We ran HSE06 on PbSnTe2 (R-3m) and found that its calculated smallest direct gap is 0.687 eV.